Q: What does vdW-DF3-opt1 give for ordered FeSn0.5Ge0.5 [P4/mmm, #123]?
A: The density of states within about 0.2 eV of the Fermi energy is 0.631 states/eV per atom, the Voigt–Reuss–Hill shear modulus is 52.83 GPa, the E_VRH is 144.4 GPa, the elastic stiffness c11 is 246.9 GPa, the elastic stiffness c12 is 172.2 GPa and the elastic stiffness c13 is 121.4 GPa.

Task: estimate the GGA-PBEsol result for NbV2Si6 [C222, #21].
Answer: density of states within about 0.2 eV of the Fermi energy 0.512 states/eV per atom, Voigt–Reuss–Hill shear modulus 150.2 GPa, E_VRH 355.0 GPa, isotropic Poisson ratio (VRH) 0.182, longitudinal wave speed cL in a polycrystal 8.704 km/s and transverse acoustic velocity vT in polycrystalline form 5.428 km/s